First-principles data

| compound | symmetry | functional | lowest optical phonon at the zone centre (negative if imaginary) [cm⁻¹] |
|---|---|---|---|
| TiPdCoGa | F-43m, no. 216 | MACE-MPA-0 (machine-learned potential) | 134.8 |